Simulation summary

- amorphous In-Ga-Zn oxide (In:Ga:Zn = 1:3:2), O atom (neighbours Ga at 1.86 Å (which has 3 O), Ga at 1.92 Å (4 O), In at 2.19 Å (5 O); H at 2.24 Å; 1.88 Å from the defect) at an O vacancy holding one H (charge 0; as H on metal; the missing O was bonded to 3 Ga; nearest metals Ga at 1.9 Å, Ga at 1.9 Å, Ga at 2.5 Å, Ga at 3.3 Å and Ga at 3.3 Å): r2SCAN (remark: not checked against measurements; a learned potential made the glass; this form is never the stable one in HSE06) ¹⁷O isotropic hyperfine coupling constant -73.7 MHz, principal value of A(¹⁷O) with the smallest magnitude -61.9 MHz, ¹⁷O hyperfine coupling A_yy (intermediate-magnitude principal value) -62.7 MHz, largest-magnitude principal value of the ¹⁷O hyperfine tensor -96.6 MHz
- bare RuAl(110) surface, surface Al atom (bonded to 6 Ru and 3 Al, and to 2 C and W of the adsorbate; 0.1 Å below the adsorbate-free surface's top heavy atom) beside intact adsorbed W(CO)6, coverage 1.00 per nm²: r²SCAN+rVV10 (remark: at best metastable, as a reacted form is lower) min. Al-Ru bond distance 2.47 Å, maximum Al–Ru bond length 2.64 Å, shortest Al–Al bond length 2.89 Å, largest bond length d(Al–Al) 2.92 Å, minimum substrate–adsorbate bond length d(Al–C) 2.28 Å, largest Al(surface)–C(adsorbate) bond distance 2.35 Å
- bare Ru(0001), ordered monolayer of the sulfonic acid C8H18O3S (R-SO3H → RSO3* + ½ H2, R = octyl): rev-vdW-DF2 (remark: this kind of calculation missed its lab check) most stable coverage by energy per molecule (among 3.17, 3.97 and 4.54) 4.54 molecules/nm²
- amorphous Al2SiO5, reaction Al-O + H2O → Al-OH + H-O of one molecule with one Al-O bond, at one 1.8 Å bond picked as typical, with the attacked Al bonded to 4 O, and the leaving O to 3 Al at angles of 123° and 127° to the bond: PBE0-D3(BJ) on r²SCAN+rVV10 geometries (remark: barely checked against measurements; a learned potential made the glass; other bonds change too; probably about 0.2 eV too low, to judge by coupled cluster on molecules; the search is unsure in glasses with a metal; the attacked bond doesn't fully break) barrier height ΔE‡ relative to the infinitely separated molecule and glass 1.73 eV, activation energy relative to the molecule's lowest-energy state next to the bond 0.98 eV
- HfO2/SiO2 on Si(110), mean line of the regular O atoms inside the amorphous SiO2 on the channel's lower face in a stack: PBEsol ΔSCF on HSE06 geometries (remark: one small model of the interface; includes this model's interface dipole) ΔE_B(O 1s) relative to the average inside the amorphous SiO2 on the upper channel face -0.07 eV
- otherwise H-terminated Si(001)-(2×1), reaction AsH3(g) → AsH2* + H* (dissociative adsorption) at the two atoms of one dimer (bare Ge and bare Ge), 2.36 nm² cell: ωB97M-V//r²SCAN+rVV10 (remark: not checked against measurements) adsorption energy prior to reaction, negative for binding -0.81 eV, E(product) − E(separated reactants) -2.13 eV
- amorphous HfO2 film surface with an areal OH density of 6.7/nm², MoOF4 adsorbed, 1.19 nm² cell: rev-vdW-DF2//r²SCAN+rVV10 (remark: not checked against measurements; includes a rearrangement of the surface; one patch of a glass that a learned potential made; the adsorbed molecule has a nearly broken bond) molecular adsorption energy (negative if bound) -2.08 eV
- adsorbate-free Ge(100) with buckled Ge-Ge dimers in a p(2×2) arrangement, O atom (bonded to H and C) of intact adsorbed acetic acid, coverage 0.78 per nm²: r²SCAN+rVV10 r(O-H) 1.01 Å, r(O-C) 1.30 Å, z − z(top heavy atom of the adsorbate-free surface) 2.6 Å
- low-density a-InGaZnO4 (ρ = 4.75 g/cm³), O atom (neighbours Ga at 1.79 Å (which has 4 O), Zn at 1.90 Å (4 O), Zn at 1.92 Å (4 O)), defect-free, quenched sample 4, 1 eV broadening, energy scale calibrated to ZnO's measured peak: r²SCAN with half a core hole (remark: not checked against measurements; a learned potential made the glass) maximum cross-section σ_max of the 1st of 3 O K-edge absorption peaks 1.08 Mb, maximum cross-section σ_max of O K-edge absorption peak 2 of 3 0.89 Mb, absolute height of the 3rd of 3 oxygen K-edge absorption peaks 0.44 Mb
- amorphous Al2O3 with 7.2 OH per nm², Mo(CO)6 adsorbed on a full inhibitor layer of bis(dimethylamino)dimethylsilane (bound by SiMe2(NMe2)2 + H* → SiC4H12N* + C2H7N; 1.8 per nm²), 1.11 nm² cell: transition-state theory on HSE06-D3(BJ)//r²SCAN+rVV10 (remark: not checked against measurements; one patch of a glass that a learned potential made; the slab has a lower form; with estimated vibrations) Arrhenius E_des for intact molecular desorption at 250 °C 0.47 eV, decadic logarithm of the molecular desorption rate constant in s⁻¹ at 150 °C 10.7, decadic logarithm of the molecular desorption rate constant in s⁻¹ at 250 °C 11.8, decadic logarithm of the molecular desorption rate constant in s⁻¹ at 350 °C 12.6
- polar orthorhombic (Pca21) HfO2 with Y on 12.5% of the cation sites and compensating vacancies on 3.12% of the O sites, (111) film at +2% biaxial strain, one quasi-random Hf28Y4O62 cell, single domain, axis 1 the long one and 3 along the polarization as counted from fluorite: r2SCAN (remark: not checked against measurements) elastic stiffness C44 59 GPa, elastic stiffness C55 24 GPa, elastic stiffness C66 77 GPa
- amorphous In-Ga-Zn oxide (In:Ga:Zn = 2:1:1), Ga atom (bonded to 4 O; 2.52 Å from the defect) at an O vacancy holding one H (charge +1; as H on metal; the missing O was bonded to 2 Ga and 1 Zn; nearest metals Ga at 1.8 Å, Zn at 1.9 Å, Ga at 2.6 Å, Ga at 2.7 Å and Ga at 3.7 Å): r2SCAN (remark: not checked against measurements; a learned potential made the glass; without the cell's charged background, about 0.2 eV higher per unit of positive charge; with the core hole its sign may differ) initial-state Ga 1s core-level binding energy shift relative to the Ga average in the defect-free film 0.84 eV, initial-state contribution to the Ga 1s binding energy shift, referenced to the same atom with no defect present 0.55 eV
- O(2×1)/Mo(110) (θ = 0.50 ML, threefold hollow), reaction Ti(NMe2)4 → Ti(NMe2)3* + NMe2* (dissociative adsorption), 1.12 nm² cell: rev-vdW-DF2//r²SCAN+rVV10 (remark: not checked against measurements) adsorption energy prior to reaction, negative for binding -1.71 eV, E(product) − E(separated reactants) -2.11 eV, reaction energy at the most stable site found, from separated reactants to product -2.97 eV
- A15 Mo3Si: LAK (remark: not checked against measurements) S_F, summed over both spins 32.1 Å⁻², ⟨v_F⟩ 6.81 ×10⁵ m/s, electronic density of states at the Fermi energy, N(E_F) 0.436 states/(eV atom)
- the gas-phase reaction Al(CH3CH(CH2)CH3)2Cp → Al(CH3CH(CH2)CH3)2 + Cp: ωB97M(2)//PBE0-D3(BJ) (remark: not checked against measurements) molar reaction enthalpy at 298 K 348.5 kJ mol⁻¹
- I⁻ + MoI⁺ ion-pair channel of gas-phase MoI2 under electron impact: B2GP-PLYP-D3(BJ)//ωB97X-D3(BJ) (remark: not checked against measurements) thermochemical threshold at 0 K 7.51 eV
- otherwise H-passivated (110) surface of Si, band of the Si-H stretch of SiH3 bonded to Si (one mode per cell) at the reacting site after the step SiH3Cl(g) → SiH3* + Cl* (at two bonded surface atoms (bare Si and bare Si)), 1.3 nm² cell: rev-vdW-DF2 (remark: the product may have lower forms) harmonic wavenumber 2177 cm⁻¹
- non-crystalline In-Zn oxide of metal composition In:Zn = 5:1, H atom (neighbours Zn at 1.68 Å (which has 3 O), In at 1.99 Å (5 O); nearest O at 2.73 and 2.78 Å) at an O vacancy holding one H (charge +1; as H on metal; the missing O was bonded to 4 In and 1 Zn; nearest metals Zn at 1.9 Å, In at 2.4 Å, In at 2.6 Å, In at 2.8 Å and In at 2.8 Å): LAK on r²SCAN geometries (remark: such values missed their lab check, which had only other elements; a learned potential made the glass) C_Q (e²qQ/h) of ²H 0.047 MHz, electric field gradient asymmetry parameter 0.59
- SiOCH model surface of methylated a-SiO2 (2.8 Si-CH3/nm², 1.4 OH/nm²), reaction benzaldehyde → C7H6O(CH3)* (in which the surface's Si-C bond parts, with what it took from the surface in brackets), 1.45 nm² cell: optB88-vdW//r²SCAN+rVV10 (remark: r2SCAN+rVV10 missed its lab check on barriers; a lower, reacted state exists; one patch of a glass that a learned potential made; the slab may have a lower form) activation barrier from the adsorbed state 3.03 eV
- adsorbed CH3C(CH3)N on Al-terminated θ-CuAl2(001): RPBE//rev-vdW-DF2 (remark: the same calculation in rev-vdW-DF2 missed its lab check) formation energy (gas-phase references: CH4, NH3, H2) 2.74 eV
- cod adsorbed on Pt(111), cod: 1,5-cyclooctadiene: rev-vdW-DF2 (remark: this method missed its lab check on binding energies) Gibbs adsorption energy within the harmonic approximation at 200 °C and 10 Pa -0.73 eV, Gibbs adsorption energy within the harmonic approximation at 300 °C and 10 Pa -0.42 eV, Gibbs adsorption energy within the harmonic approximation at 400 °C and 10 Pa -0.11 eV
- the aqueous reaction Br2 + SiH2(SiH3)2 → SiH3Br + SiH2Br(SiH3), undissociated molecules at 1 mol/L in pure water, no explicit solvent: ωB97M-V/C-PCM//B3LYP-D4 (remark: checked against only a few measurements) reaction Gibbs energy Δ_rG at 25 °C -270.7 kJ mol⁻¹
- polar o-ZrO2 co-doped on the cation sublattice with Ga (6.25%) and Ta (6.25%), stress-free, one quasi-random Zr28Ga2Ta2O64 cell, uniform polarization reversal with the polar and spacer layers swapping roles: HSE06 on r²SCAN+rVV10 geometries (remark: the band's highest image may be no saddle; another path to the same state is lower) calculated E_g (at the transition state) 5.72 eV
- a-Si3N4 with 4.3 NH2/nm² and 4.3 NH/nm², reaction Ru(dmbd)(CO)3 → RuC9H10O3(NH2)* (in which the surface's Si-N bond parts, with what it took from the surface in brackets; Ru(dmbd)(CO)3 = tricarbonyl(2,3-dimethylbutadiene)ruthenium) at a full inhibitor layer of acetylacetone (enol) (bound by Hacac + NH2* → C5H7O2* + NH3; 3.4 per nm²), less one molecule per cell,, 1.16 nm² cell, gas at 10 Pa: transition-state theory on HSE06-D3(BJ)//r²SCAN+rVV10 (remark: not checked against measurements; its edge-sharing tetrahedra may be unusually reactive; one patch of a glass that a learned potential made; the product can fall back, so it assumes a further step that takes 1 s; the slab has a lower form; with estimated vibrations) log10(r_net / s⁻¹) per site at 150 °C, competing reactions neglected -24.5, log10(r_net / s⁻¹) per site at 250 °C, competing reactions neglected -23.0, log10(r_net / s⁻¹) per site at 350 °C, competing reactions neglected -21.9
- dissociation of adsorbed SiFI3 into SiI3* and F* on Si-terminated C54 TiSi2(111): rev-vdW-DF2 (remark: not checked against measurements) energy change of the surface reaction, each species adsorbed on its own -0.73 eV
- the gas-phase reaction SiMe2(NH2)2 → SiMe2(NH2) + NH2: CCSD(T)//PBE0-D3(BJ) (remark: not checked against measurements) bond-breaking enthalpy at 298 K 456.7 kJ mol⁻¹
- amorphous La2O3 film on amorphous HfO2, mean line of the regular O atoms inside the amorphous La2O3 in a stack: PBEsol on HSE06 geometries (remark: one small model of the interface) std. dev. over atoms of the initial-state O 1s BE shift 0.14 eV
- clean NiSi(010) (Pnma setting, b the shortest axis), surface Si atom (bonded to 4 Ni and Si, and to Cl of the adsorbate; 0.1 Å above the adsorbate-free surface's top heavy atom; one of 2 alike) beside reacted SnCl4 (split into Cl2Sn (on Ni and Si) and 2 × Cl (on Si)), coverage 0.89 per nm²: r²SCAN on r²SCAN+rVV10 geometries (remark: the thin slab distorts; the surface is metastable, as it has a lower form; other products may be lower) Si Bader charge (ground state) 0.85 e, atoms-in-molecules (AIM) charge on Si with the core vacancy present and its charge counted 0.07 e
- 4H-SiC, O_i, 4H polytype, charge +1, spin 1/2, about Cs symmetry, nucleus: C with 4 Si at 1.85 to 1.90 Å, 2.78 Å from the atom with the most spin, mean of 2 alike: HSE06 smallest-magnitude principal value of the ¹³C hyperfine tensor 15.7 MHz, ¹³C hyperfine tensor eigenvalue with the second-largest absolute value 15.7 MHz, largest-magnitude principal component of the carbon-13 HFC tensor 26.0 MHz, core-polarization correction to the ¹³C Fermi-contact hyperfine coupling -3.01 MHz
- gas-phase dissociative electron attachment e⁻ + WOCl4(SMe2) → WCl4(SMe2)⁻ + O: r²SCAN-D4//ωB97X-D3(BJ) (remark: not checked against measurements) thermochemical threshold at 0 K 4.11 eV
- SiClN(CH3)2(ads) → SiN(CH3)2(ads) + Cl(ads) on Si-terminated tetragonal WSi2(112): r²SCAN+rVV10//rev-vdW-DF2 (remark: not checked against measurements) energy change of the surface reaction, each species adsorbed on its own -0.09 eV
- reaction Ti(C2H4)CpCl2* → TiCpCl2* + C2H4* on Al-terminated Al3Ti(110): harmonic transition-state theory on RPBE//rev-vdW-DF2 lg(k_fwd/s⁻¹) at 200 °C 13.0, lg(k_fwd/s⁻¹) at 300 °C 13.1, lg(k_fwd/s⁻¹) at 400 °C 13.1, common logarithm of the rate constant of the back reaction in s⁻¹ per site, at 300 °C and unit coverages 6.4